## In₂AlGaZn₂O₈ (space group #160)
DFT-PBE results
CBM effective mass: 0.22 mₑ

## In₃Ga₃Se₄Te₂ (space group #8), isolated sheet, 1 layer thick
revPBE+D3(BJ) results
remark: doubtful
valence band maximum below the vacuum level: 5.48 eV

## InScZnO₄ (space group #160)
SevenNet-0 (machine-learned potential) results
B0: 146 GPa

## CdGePAs (space group #160), (112̄0) surface, thickness t = 8.2 Å
DFT-PBE results
calculated band-gap energy: 0.47 eV